Calculated properties

DFT (r2SCAN) run on Er2NiSb2 (P-4m2, tetragonal) finished: mass that the first step takes up as O2 = 5.0 %
DFT (r2SCAN) run on CsCu3Se2 (P-3m1) finished: mass that the first step takes up as O2 = 6.0 %
r2SCAN+rVV10 run on HgSeS2 (P-42_1m, tetragonal) finished: mass that the first step takes up as O2 = 18.6 %
DFT (r2SCAN) run on stannite-type CuZn2InS4 finished: mass that the first step takes up as O2 = 8.2 %
DFT (r2SCAN) run on Ho2NiPt6 (R-3m) finished: mass that the first step takes up as O2 = 0.5 %
DFT (r2SCAN) run on CdAs2Te4 (R-3m, rhombohedral) finished: mass that the first step takes up as O2 = 6.2 %
DFT (r2SCAN) run on Er2AlGe2 (Immm, orthorhombic) finished: mass that the first step takes up as O2 = 3.4 %
DFT (r2SCAN) run on ErPt2Au (P4/mmm, tetragonal) finished: mass that the first step takes up as O2 = 0.4 %
r2SCAN+rVV10 run on PtAuSe3 (P2/m) finished: mass that the first step takes up as O2 = 5.1 %
r2SCAN+rVV10 run on Rb2PdSe4 (C2/m) finished: mass that the first step takes up as O2 = 4.0 %
DFT (r2SCAN) run on Cu3N2I3 (Pmma, orthorhombic) finished: mass that the first step takes up as O2 = 1.6 %